Within r2SCAN+U, orthorhombic Ca3Cr2O7 in Cmc2_1 is found to have a theoretical direct band gap of 0.88 eV.
monoclinic Mg2Ga2O3 in Pm was studied in r²SCAN, where its ρ equals 4.89 g/cm3, its ΔE vs. competing phases equals 68 meV atom⁻¹, its atomization energy per atom equals 4.66 eV atom⁻¹ and its electronic density of states at the Fermi level N(EF) equals 0.07 per eV per atom.
Within r²SCAN, monoclinic Nb2VCrAs4 in P2/m is found to have a ρ of 7.07 g/cm3, a ΔE vs. competing phases of 57 meV atom⁻¹, an atomization energy per atom of 4.67 eV atom⁻¹ and an electronic density of states at the Fermi level N(EF) of 0.39 per eV per atom.
Within r²SCAN, Y2NiAs2 in P63/mmc is found to have a ΔHf of -1.42 eV atom⁻¹.
Within r2SCAN+U+rVV10, monoclinic K4LiFe3Cl14 in C2/m is found to have a theoretical direct band gap of 1.15 eV.
the (118) tetragonal Sr2MgMn2As2O2 surface in I4/mmm was studied in r²SCAN (remark: perhaps lowered by a distortion), where its surface energy γ equals 1.16 J/m2.
Within r²SCAN, tetragonal FePd2Au in P4/mmm is found to have a largest site-resolved magnetic moment of 3.57 μ_B, a magnetic polarization J of 0.00 T, an absolute spin polarisation at the Fermi level of 0.00 % and an energy advantage of parallel spin alignment over the best alternative arrangement of -74 meV per magnetic atom.
monoclinic Sr2ZrSe4 in P2_1/m was studied in r²SCAN, where its ΔHf equals -1.95 eV atom⁻¹.
Within r²SCAN, hexagonal TaNb2C3 in P6_3/mmc is found to have a ρ of 9.89 g/cm3, a ΔE vs. competing phases of 30 meV atom⁻¹, an atomization energy per atom of 7.92 eV atom⁻¹ and an electronic density of states at the Fermi level N(EF) of 0.33 per eV per atom.
Within r²SCAN, TiNiGe in R3m is found to have a theoretical Eg of 0.00 eV.
Within RPBE, trigonal Sc2CrN3 in P-3m1 (compare: elements) is found to have a bandgap computed using the RPBE functional of 0.88 eV.
tetragonal SrZnO in P4/nmm was studied in r²SCAN, where its ΔHf equals -1.90 eV atom⁻¹.
Ca2Mn2P3H in Cmcm was studied in r²SCAN, where its ρ equals 3.11 g/cm3, its ΔE vs. competing phases equals 32 meV atom⁻¹ and its atomization energy per atom equals 3.81 eV atom⁻¹.
Within r2SCAN+rVV10, the (10-10) surface of Sc2MnCo3 in P63/mmc is found to have a surface energy γ of 2.21 J/m2.
orthorhombic CoRhAs in Pnma was studied in GGA-PBEsol, where its ρ equals 10.22 g/cm3, its ΔE vs. competing phases equals 138 meV atom⁻¹ and its electronic density of states at the Fermi level N(EF) equals 0.71 per eV per atom.
triclinic Sr4O2(SO4)S in P-1 was studied in r²SCAN, where its ρ equals 4.08 g/cm3, its ΔE vs. competing phases equals 67 meV atom⁻¹ and its atomization energy per atom equals 5.06 eV atom⁻¹.
Within r2SCAN+U, tetragonal K2Na2Li2Co2O5 in P4_2/mnm is found to have a volume of 13.8 Å³/atom.
Within r²SCAN, cubic Fe4CoNi3 in Im-3m is found to have a largest site-resolved magnetic moment of 3.11 μ_B, a magnetic polarization J of 2.07 T and an absolute spin polarisation at the Fermi level of 78 %.
Within r2SCAN+U, monoclinic AlRuVO5 in P2_1/c is found to have a volume of 9.7 Å³/atom.
Within r²SCAN, Mo3Mn6InSi2 in Immm (no spin) is found to have a volume of 12.5 Å³/atom.
Within r²SCAN, orthorhombic VCr2C in Cmcm is found to have a volume of 9.9 Å³/atom.
tetragonal TiSnSi in P4/nmm was studied in r²SCAN, where its ΔHf equals -0.28 eV atom⁻¹.
Within r2SCAN+U, rhombohedral Ni3SiO5 in R-3 is found to have a volume of 11.9 Å³/atom.
CoPdS2 in C2 (u: 6.3, double counting: fixed, bands: pbesol, kelvin: 600) was studied in PBEsol+DMFT at 600 K with U = 6.3 eV and a fixed double counting, paramagnetic, where its PM-state E_gap (DMFT) equals 0.0 eV, its mass renormalisation factor within DMFT equals 2.07, its γ_DMFT per f.u. equals 16.5 mJ/(mol K²), its largest screened local moment along one axis from paramagnetic DMFT equals 1.04 μ_B and its largest equal-time local moment ⟨m_z²⟩^(1/2) from dynamical mean-field theory (DMFT) equals 1.77 μ_B.
triclinic Ti2CrSn4 in P-1 was studied in r²SCAN, where its ρ equals 6.89 g/cm3, its ΔE vs. competing phases equals 62 meV atom⁻¹, its atomization energy per atom equals 3.85 eV atom⁻¹ and its electronic density of states at the Fermi level N(EF) equals 0.53 per eV per atom.
Within r²SCAN, orthorhombic VNiSi2 in Immm is found to have a ρ of 5.67 g/cm3, a ΔE vs. competing phases of 54 meV atom⁻¹, an atomization energy per atom of 5.14 eV atom⁻¹ and an electronic density of states at the Fermi level N(EF) of 0.29 per eV per atom.
Within HSE06, Mg3NBr in R3m is found to have a theoretical Eg of 0.00 eV.
Within r²SCAN, orthorhombic Y4ZrSi in Pbcm (remark: the magnetic order is undecided) is found to have a magnetic moment per atom of 0.00 μ_B/atom.
Within r²SCAN, the (111) tetragonal Ba2Fe3IrAs4 surface in P4/nmm (remark: perhaps lowered by a distortion) is found to have a surface energy γ of 0.85 J/m2.
Within r²SCAN, rhombohedral SrIn2RuO6 in R3 (remark: the magnetic order is undecided) is found to have a largest site-resolved magnetic moment of 1.36 μ_B, a magnetic polarization J of 0.19 T, an absolute spin polarisation at the Fermi level of 97 % and an energy advantage of parallel spin alignment over the best alternative arrangement of 0.0 meV per magnetic atom.
zinc blende GeSi was studied in r2SCAN+rVV10, where its modulus of rigidity (G) equals 64 GPa and its E-modulus equals 154 GPa.
Hf2Zr2Mo3Mn5 in R-3m was studied in r²SCAN, where its magnetic moment per atom equals 0.00 μ_B/atom.